At the PBEsol with the coupling to phonons level, tetragonal barium vanadium arsenide (Ba2V5As5) (I4/m, #87) shows a linear specific heat coefficient of 25.97 mJ/(mol K²).